Computed values

According to PBE, Hf2Rh3Si2 (Pbam) has a calculated bandgap energy of 0.00 eV.

At the r²SCAN level, ThNF (R-3m) shows a crystallographic density Dx of 9.34 g cm⁻³, an E_compound − E_competing phases of -122 meV per atom and an E_coh of 6.98 eV per atom.

At the r²SCAN level, the (01-11) facet of delta-Ni2Al3 (no spin) shows a specific surface energy of 1.84 J/m2.

At the r²SCAN, from the elastic constants level, MoBO4 (I4_1/amd) shows a compressional wave speed in the polycrystal of 9.06 km s⁻¹, a polycrystalline transverse sound velocity of 5.00 km s⁻¹ and a Debye temperature θD calculated from elastic constants of 778 K.

According to r²SCAN, CsMo2F7 (P4/mmm) has an atomic volume of 18.2 Å^3/atom.

At the r²SCAN+rVV10 level, CsRbZrI6 (F-43m) shows an E_f of -1.43 eV per atom.

At the r²SCAN level, YbScAs (P-62m) shows an E_f of -1.08 eV per atom.

According to r²SCAN+rVV10, K2TlCl3 (Cmmm) has an E_f of -1.91 eV per atom.

At the r²SCAN+rVV10 level, SrBiO2Cl (P2_1/m) shows an atomic volume of 21.5 Å^3/atom.

According to r²SCAN, CuUO4 (P2_1/c) has a bulk modulus K of 119 GPa.

According to r²SCAN, Rb2CO2(C2O4) (P2/m) has an E_f of -1.55 eV per atom.

At the r²SCAN level, a neutral Li vacancy in LiLuO2 (I41/amd) (Li-rich) shows a formation energy of 3.80 eV.